Compound; System; Method; Remark; Log10 of the uptake rate on oxidised TiN over that on HfO2 (150 °C); Log10 of the uptake rate on oxidised TiN over that on HfO2 (250 °C); Log10 of the uptake rate on oxidised TiN over that on HfO2 (350 °C)
TiN(111) with a full O layer on the sites of the next N layer and one third of the O terminated by H, versus amorphous HfO2 (6.7 OH/nm²); initial uptake of tetrakis(dimethylamido)hafnium with no inhibitor, p_precursor = 10 Pa; transition-state theory on rev-vdW-DF2//r2SCAN+rVV10 (no better than guessing on published processes); "this method missed its lab check on sticking probabilities; first steps on ideal surfaces, not a film's selectivity; one patch of a glass that a learned potential made; this approach missed its lab check on selectivity; uptake on oxidised TiN may be too high"; 0.0; 0.0; 0.2